According to r2SCAN+rVV10 with HSE06 band edges, the SrO(100)/monoclinic BiVO4(010) interface has a valence band discontinuity ΔEv (positive if higher in the film) of 0.0451 eV and a conduction band discontinuity ΔEc (positive if higher in the film) of 1.68 eV.
According to r2SCAN+rVV10, IrO2(110)/NaI(100) (remark: this method failed a lab check: work of separation) has a work of separation of 0.839 J m-2.
According to r2SCAN+rVV10, P-3m1 Rb2PtC2(11-20) on P-3c1 Mg4Ta2O9(0001) has a work of separation of 1.22 J m-2, a shortest distance across the interface of 2.26 Å and an interface dipole barrier of 0.986 eV.
At the r2SCAN+rVV10 with HSE06 band edges level, the GeSe(100)/CuGaO2(01-12) interface shows a valence band discontinuity ΔEv (positive if higher in the film) of 0.719 eV and a conduction band discontinuity ΔEc (positive if higher in the film) of -0.390 eV.
At the r2SCAN+rVV10 level, t-ZrO2(100)/CdTe(110) shows a work of separation of 0.682 J m-2, a shortest distance across the interface of 2.23 Å and an interface dipole barrier of -0.989 eV.
At the r2SCAN+rVV10 with HSE06 band edges level, Fm-3m AgCl(100) on Fm-3m AgBr(100) shows a valence band discontinuity ΔEv (positive if higher in the film) of -0.129 eV and a conduction band discontinuity ΔEc (positive if higher in the film) of 0.286 eV.
According to r2SCAN, a (101) slab of Y2ScAlO6 (space group P42, #77) (remark: perhaps lowered by a distortion) has a specific surface energy of 1.40 J m-2.
At the r2SCAN+rVV10 level, SrO(100)/CuSbS2(001) shows a work of separation of 0.644 J m-2, a shortest distance across the interface of 1.96 Å and an interface dipole barrier of -1.61 eV.
According to r2SCAN+rVV10 with HSE06 band edges, the KCl(100)/Ca4Al6O13(100) interface has a valence band discontinuity ΔEv (positive if higher in the film) of -1.11 eV and a conduction band discontinuity ΔEc (positive if higher in the film) of -0.113 eV.
According to r2SCAN, the Ca/Si(001) contact has an interfacial energy of -0.514 J m-2.
At the r2SCAN level, a (110) slab of Pd4P (space group Cmmm, #65) shows a specific surface energy of 1.36 J m-2.
According to r2SCAN+rVV10 with HSE06 band edges, the YScO3(001)/Ba2MgWO6(110) interface has a valence band discontinuity ΔEv (positive if higher in the film) of 0.270 eV and a conduction band discontinuity ΔEc (positive if higher in the film) of 2.28 eV.
According to r2SCAN, TiCoB3 (space group Cmcm, #63) has a magnetization M of 0.00 μB/atom.
According to r2SCAN+rVV10, Fm-3m KF(100) on Ibam Na3AgO2(001) has a work of separation of 0.596 J m-2, a shortest distance across the interface of 2.18 Å and an interface dipole barrier of 0.0530 eV.
At the r2SCAN+rVV10 level, i-MAX Lu2Mo4Ga3C3 (partner: Cu(111)) shows a r2SCAN+rVV10 work of adhesion Wad with Cu(111) of 3.67 J m-2 and a r2SCAN+rVV10 wetting ratio with Cu(111) of 0.99.
According to r2SCAN+rVV10 with HSE06 band edges, P63mc ZnO(11-20) on P21/m HfS3(001) has a valence band discontinuity ΔEv (positive if higher in the film) of 0.241 eV and a conduction band discontinuity ΔEc (positive if higher in the film) of 0.825 eV.
According to r2SCAN, Pr3Ir7Ga2 (space group R-3m) has a compression modulus of 193 GPa.
According to r2SCAN+rVV10 with HSE06 band edges, Gd2O3(110) with a Ba2Nb5O9(001) overlayer (remark: this method failed a lab check: a barrier's change between two metals on one substrate; 4f levels left out) has a φBn of 1.88 eV and a φBp of 3.51 eV.
At the a dielectric-dependent hybrid + spin-orbit coupling level, a KNbO3/PbSnO3 heterostructure, (001) orientation, at the in-plane lattice constant of PbSnO3 (remark: this method failed a lab check: barrier for electrons) shows a conduction band discontinuity ΔEc (positive if higher in the second layer) of 0.576 eV.
At the r2SCAN+rVV10 level, LiTaO3(10−10) covered by Rh(001) (remark: this method failed a lab check: a work of adhesion's change between two substrates) shows a work of separation of 1.47 J m-2, a work of adhesion (capped at twice the metal surface energy) of 1.47 J m-2 and a contact angle of 121 degrees.
According to r2SCAN, an IrPt/a-ZrO2 stack (remark: a learned potential made the glass) has a vacuum work function of the electrode cleaved from the insulator of 5.28 eV and a W_sep (unrelaxed) of 1.66 J m-2.
At the r2SCAN+rVV10 with HSE06 band edges level, the AlP(110)/ZnSnF6(01-12) interface shows a valence band discontinuity ΔEv (positive if higher in the film) of 4.33 eV and a conduction band discontinuity ΔEc (positive if higher in the film) of 0.272 eV.
According to r2SCAN, a (210) slab of FeB-type YPt (space group Pnma, #62) has a workfunction of 3.39 eV.
At the r2SCAN+rVV10 level, Pm-3m Fe4N(111) on Fm-3m K2Se(111) (remark: this method failed a lab check: work of separation) shows a work of separation of 0.773 J m-2.